compound & system & method & remark & length of the new Si-O bond in the product [angstrom] \\
\hline
methylated amorphous SiO2 (a model of SiOCH), with 2.8 Si-CH3 and 1.4 OH per nm² & reaction O-H* + Si(OH)(OtBu)3 → O-Si(OH)(OtBu)2* + tBuOH (Si(OH)(OtBu)3 = tris(tert-butoxy)(hydroxy)silane), 1.45 nm² cell & r²SCAN+rVV10 & one patch of a glass that a learned potential made; the slab may have a lower form & 1.64 \\